First-principles data

- TaRhCoZn (I-4m2): r2SCAN density of states within about 0.2 eV of the Fermi level 0.340 states/eV per atom, mean Fermi velocity 5.489 10⁵ m/s